crystal  symmetry  theory  ΔH_f [eV per atom]
γ-Co₂Zn₁₁  -  r²SCAN  -0.07
SrNi₂GeAs  No. 107  PBEsol  -0.64